DFT results

Q: What does PET-MAD-S 1.6 (machine-learned potential) give for Ga2SbAs [No. 115] (+3.38% shear deformation between [100] and [001])?
A: The strain energy Es is 4.596 meV atom⁻¹ and the τ_shear is 1.630 GPa.

Task: estimate the MACE-MPA-0 (machine-learned potential) result for Re2FeCu [Pmm2] (-2.4% uniaxial strain along [001]).
Answer: strain energy Es 5.530 meV atom⁻¹ and σ_uniaxial (tensile > 0) -5.365 GPa

Task: estimate the PET-MAD-S 1.6 (machine-learned potential) result for o-Ni4B3 (under biaxial strain of -3% in the (001) plane, other dimensions fixed).
Answer: strain energy Es 27.91 meV atom⁻¹ and mean biaxial stress (tension positive) -19.80 GPa

Q: What does CHGNet 0.3.0 (machine-learned potential) give for Ge5Sn [No. 119] ([001] axis strained uniaxially by +0.75%) (remark: doubtful: it relaxed to a cell whose proportions differ from the given one's by over 8%)?
A: The strain energy Es is 0.016 meV atom⁻¹ and the σ_uniaxial (tensile > 0) is 0.099 GPa.

Task: estimate the GFN1-xTB (tight binding) result for Al2PAs [No. 115] (+1.5% shear deformation between [100] and [001]).
Answer: strain energy Es 0.656 meV atom⁻¹ and τ_shear 0.649 GPa

Q: What does SevenNet-l3i5 (machine-learned potential) give for Co3Pt2Cu3 [P4mm] (-1% biaxial strain in the (001) plane)?
A: The strain energy Es is 1.747 meV atom⁻¹ and the mean biaxial stress (tension positive) is -2.271 GPa.

Q: What does DFT-PBE give for Cd2SSe [No. 156] ([0001] axis strained uniaxially by +2%)?
A: The strain energy Es is 1.862 meV atom⁻¹ and the σ_uniaxial (tensile > 0) is 1.226 GPa.

Task: estimate the GFN1-xTB (tight binding) result for Ti8CN3 [No. 21] (under biaxial strain of +3% in the (001) plane, other dimensions fixed).
Answer: strain energy Es 30.68 meV atom⁻¹ and mean biaxial stress (tension positive) 11.36 GPa